We ran GGA-PBEsol on the bcc Mo(110) / 28.3 O atoms per nm² / bcc W(110) junction (listed from the bottom up, strained by up to 0.3%, close-packed rows parallel) (remark: the same calculation in r2SCAN missed its lab check; an idealized interface; the parted faces rebuild) and found that its separation energy per unit area at the weakest plane is 0.68 J/m^2. When the Σ33 [1-10](554) symmetrical tilt grain boundary in body-centered cubic tantalum is calculated with r²SCAN (remark: not checked against measurements), the separation energy is 4.36 J/m^2. When the Σ19 (532)[-111] symmetric tilt grain boundary in rock-salt TiN is calculated with r²SCAN (remark: not checked against measurements), the separation energy is 2.78 J/m^2. We ran GGA-PBEsol on the Σ3 (11-1)/(-1-15)[1-10] asymmetric tilt grain boundary in bcc Mo (remark: not checked against measurements) and found that its separation energy is 5.83 J/m^2. We ran r²SCAN on Σ3 [1-10] asymmetric tilt grain boundary with (44-5)/(-2-27) boundary planes in fcc Ir (remark: not checked against measurements) and found that its separation energy is 4.57 J/m^2. When the (023) twin boundary in C54 TiSi2 (with a the shortest axis and c the longest) is calculated with GGA-PBEsol (remark: not checked against measurements), the separation energy is 3.04 J/m^2. We ran r²SCAN on the Σ5 (430)/(100)[001] asymmetric tilt grain boundary in bcc W (remark: not checked against measurements) and found that its separation energy is 5.29 J/m^2. When the O-decorated bcc Mo(110)/fcc Cu(111) interface (28.4 O atoms per nm²) (listed from the bottom up, matched at 11:14 surface cells, strained by up to 1.7%, each crystal's close-packed rows turned from the last one's by 4°) is calculated with GGA-PBEsol (remark: the same calculation in r2SCAN missed its lab check; an idealized interface; the parted faces rebuild), the separation energy per unit area at the weakest plane is 0.54 J/m^2. We ran r²SCAN on the Σ25[001](710) STGB in BCC Fe (remark: not checked against measurements; r2SCAN probably overstates its magnetism) and found that its separation energy is 3.80 J/m^2. When the (433)-twinned interface between two C11b WSi$_2$ crystals is calculated with RPBE (remark: not checked against measurements), the separation energy is 2.86 J/m^2. We ran GGA-PBEsol on the MnP-type NiSi(010)/15.8 O atoms per nm²/MnP-type NiSi(010) junction (listed from the bottom up, close-packed rows parallel) (remark: the same calculation in r2SCAN missed its lab check; an idealized interface; the parted faces rebuild; a lower structure may exist) and found that its separation energy per unit area at the weakest plane is 0.87 J/m^2. When the (10-14)[1-210] symmetric tilt grain boundary in AlB2-type TiB2 is calculated with GGA-PBEsol (remark: not checked against measurements), the separation energy is 5.67 J/m^2.